First-principles data

We ran HSE06 hybrid DFT on MgLa2Zn3 (P4/mmm, No. 123) (applied [110]–[001] shear of +3%) and found that its computed Eg is 0.00 eV.

When MnAl2 (P4/mmm, No. 123) is calculated with r2SCAN+SOC, the density of states N(E) averaged over approximately EF ± 0.2 eV is 0.447 states/eV per atom, the maximum local spin moment is 2.232 μB and the maximum absolute local orbital moment is 0.005 μB.